We ran PBEsol on tetragonal BiAsS$_{4}$ (#82) and found that its D$_{calc}$ is 4.724 g cm⁻³, its average nearest-neighbor distance ⟨d$_{NN}$⟩ is 2.300 Å, its a-axis length is 6.393 Å, its c-axis lattice parameter is 7.089 Å and its average Bi-site bond length (4 nearest neighbors) is 2.813 Å.